Computed values

We ran r2SCAN meta-GGA on cubic PdIn (Pm-3m, #221) (+2.25% axial strain in the [111] direction) (remark: without LO-TO splitting) and found that its top zone-centre optical mode is 144 cm^-1. When In3Ga2P4Sb (R3m) (+0.8% biaxial strain in the (0001) plane) is calculated with r2SCAN meta-GGA, the relative change in the (0001) interplanar spacing is -0.401 %.